DFT results

Calculations on the (110) surface of L10 NiFe (P4/mmm) (5.2 Å film) with EAM (force field) yield a surface energy of 1.9 J/m2.
With DFT (PBE), we obtain for the cubic KBH4 (110) surface (F-43m) (slab thickness = 4.7 Å) a surface energy of 0.2 J/m2.
With MACE-MPA-0 (machine-learned potential), we obtain for the (100) surface of MnFeNi2 (I-4m2) (5.2 Å film) (remark: not the ground state) a surface energy of 2.2 J/m2.
Calculations on the InB2P3 (100) surface (Imm2) (slab thickness = 6.8 Å) with DFT-LDA (remark: doubtful: it includes the strain energy of another functional's geometry) yield a surface energy of 1.1 J/m2.
With DFT (PBE), we obtain for the Ag2Sr (110) surface (Imma) (slab thickness = 4.1 Å) a surface energy of 0.7 J/m2.
Calculations on the Cu3Ni2 (001) surface (C2/m) (slab thickness = 11.8 Å) with r2SCAN meta-GGA yield a surface energy of 2.5 J/m2.
Calculations on the (110) surface of rock-salt TiN (Fm-3m) (7.5 Å film) with DFT-LDA yield a surface energy of 3.4 J/m2.
With PW91, we obtain for the IrMo (11-20) surface (P-6m2) (slab thickness = 8.3 Å) (remark: doubtful: it includes the strain energy of another functional's geometry) a surface energy of 3.2 J/m2.
With PET-OMAD-S (machine-learned potential), we obtain for the Al4Mg (010) surface (P-1) (slab thickness = 9.4 Å) (remark: doubtful) a surface energy of 1.0 J/m2.
Calculations on the NiCoFe2 (110) surface (P4/mmm) (slab thickness = 6.8 Å) with DFT-LDA yield a surface energy of 3.2 J/m2.
With DFT (PBE), we obtain for the Cu2Ni (111) surface (Fm-3m) (slab thickness = 9.5 Å) a surface energy of 1.0 J/m2.
Calculations on the PdLi2H4 (101) surface (I4/mmm) (slab thickness = 14.7 Å) with DFT-LDA yield a surface energy of 0.3 J/m2.
Calculations on the beta-Ga2O3 (100) surface (slab thickness = 17.9 Å) with PW91 (remark: doubtful: it includes the strain energy of another functional's geometry) yield a surface energy of 0.5 J/m2.
Calculations on the Ga4In2Au3 (0001) surface (P-3m1) (slab thickness = 10.8 Å) with MACE-MPA-0 (machine-learned potential) yield a surface energy of 0.5 J/m2.
With r2SCAN meta-GGA, we obtain for the Al2Li3 (0001) surface (R-3m) (slab thickness = 4.7 Å) (remark: doubtful: it includes the strain energy of another functional's geometry) a surface energy of 0.8 J/m2.
Calculations on the antifluorite Mg2Ge (111) surface (slab thickness = 3.7 Å) with PBEsol+D3(BJ) yield a surface energy of 1.0 J/m2.
Calculations on the Ga2Zr3 (100) surface (P4/mbm) (slab thickness = 3.6 Å) with r2SCAN meta-GGA (remark: doubtful: it includes the strain energy of another functional's geometry) yield a surface energy of 2.2 J/m2.
Calculations on the B27 FeB (001) surface (slab thickness = 4.0 Å) with DFT (PBE) (remark: doubtful: it includes the strain energy of another functional's geometry) yield a surface energy of 2.7 J/m2.
Calculations on the CuPt-ordered GaInAs2 (11-20) surface (slab thickness = 4.2 Å) with DFT (PBEsol) yield a surface energy of 0.5 J/m2.
With SevenNet-0 (machine-learned potential), we obtain for the Sn3HfO8 (010) surface (Cmmm) (slab thickness = 10.3 Å) a surface energy of 1.1 J/m2.
With DFT (PBEsol), we obtain for the TiSi (100) surface (Cmmm) (slab thickness = 9.1 Å) a surface energy of 1.8 J/m2.
With PET-MAD-S 1.6 (machine-learned potential), we obtain for the TiHfO4 (001) surface (C2/m) (slab thickness = 13.1 Å) a surface energy of 0.6 J/m2.
Calculations on the (110) surface of HfPtBi (I4mm) (9.7 Å film) with SevenNet-0 (machine-learned potential) yield a surface energy of 0.7 J/m2.
With DFT (PBEsol), we obtain for the Al2Pd2La (100) surface (P4/nmm) (slab thickness = 8.8 Å) a surface energy of 1.3 J/m2.
Calculations on the (11-20) surface of In3PAsSb (P3m1) (8.7 Å film) with DFT (PBE) (remark: doubtful: it includes the strain energy of another functional's geometry) yield a surface energy of 0.4 J/m2.
Calculations on the 3C-Ag (111) surface (slab thickness = 7.2 Å) with WC (remark: doubtful: it includes the strain energy of another functional's geometry) yield a surface energy of 1.0 J/m2. As measured, Ag (Fm-3m) has a mean surface energy of 1.12 J/m² (solid at melting point).
With DFT-LDA, we obtain for the CrWSi4 (100) surface (Cmmm) (slab thickness = 4.4 Å) (remark: doubtful) a surface energy of 2.4 J/m2.
With DFT (PBE), we obtain for the AlGaN2 (11-20) surface (P3m1) (slab thickness = 6.3 Å) a surface energy of 1.9 J/m2.
Calculations on the NiAs-type CuSn (10-10) surface (P63/mmc) (slab thickness = 14.3 Å) with PET-OMat-S (machine-learned potential) yield a surface energy of 0.7 J/m2.
Calculations on the Cd2SSe (110) surface (P4/mmm) (slab thickness = 5.5 Å) with RPBE (remark: doubtful: it includes the strain energy of another functional's geometry) yield a surface energy of 0.0 J/m2.
With LDA (VWN), we obtain for the MoW (001) surface (Imma) (slab thickness = 8.9 Å) (remark: doubtful: it includes the strain energy of another functional's geometry) a surface energy of 3.5 J/m2.
Calculations on the (010) surface of ZrTiFe2H2 (Amm2) (9.0 Å film) with r2SCAN meta-GGA (remark: doubtful: it includes the strain energy of another functional's geometry) yield a surface energy of 1.5 J/m2.